First-principles data

vdW-DF-cx run on Bi2OSe2 (P4/nmm) finished: mean atomic volume = 23.8 Å3/atom
G0W0 with spin-orbit coupling run on CdAs2 (Pna21) finished: theoretical Eg = 1.65 eV; vs experiment: CdAs2 (I4122): band gap = 1.0 eV (298 K)
band alignment in G0W0 (on r2SCAN's bands) run on (010)-oriented VSbO4 surface (Pbcn) (remark: about 0.8 eV less on a face of like energy; the crystal distorts in a learned potential) finished: IP (G0W0) = 8.45 eV, G0W0 electron affinity of the most stable surface = 4.81 eV
HSE06 run on BaZr2O5 (Pnma) finished: min[E_CB2(k) − E_CB1(k)] for k near the CBM (HSE06, up to 5 eV) = 0.00 eV
r2SCANh run on HoLu7Ta8O32 (C2) finished: crystallographic density Dx = 9.77 g/cm³
r2SCAN+rVV10 run on wurtzite GaSb (P63mc) finished: net magnetization = 0.00 μB per atom
r2SCAN run on Hf3N2 (Immm) finished: crystallographic density Dx = 13.43 g/cm³, energy relative to the most stable decomposition products = 73 meV atom⁻¹, cohesive energy of the solid = 7.27 eV per atom, electronic DOS g(EF) = 0.42 per eV per atom
r2SCAN run on Tl2PbZrS4 (C2/c) finished: elastic shear modulus = 24 GPa, Young's modulus E = 61 GPa
r2SCAN run on YCu2Zn9 (I41/amd) finished: formation energy = -0.27 eV per atom
HSE06 run on KBS2 (R-3c) finished: theoretical Eg = 3.72 eV
r2SCAN+rVV10 run on Sc2BiO (P63/mmc) finished: formation energy = -1.74 eV per atom
r2SCAN run on InGa3N4 (P-43m), (210) surface (remark: may be polar) finished: surface energy per unit area = 2.26 J m-2
r2SCAN run on CePt2Au3 (Imm2), (100) surface finished: surface energy per unit area = 1.34 J m-2
r2SCAN+rVV10 run on Aurivillius-phase SrBi2Ta2O9 (Cmc21), (100) surface finished: semilocal EA = 5.06 eV, ionization potential (semilocal DFT) = 7.97 eV; vs experiment: SrBi2Ta2O9 (Cmc21): electron affinity = 3.4 eV (film, XPS)
r2SCAN run on ZrGa (Cmcm), (101) surface finished: surface energy per unit area = 1.74 J m-2
r2SCAN run on Ni13Pd2 (P-1) finished: mean atomic volume = 11.3 Å3/atom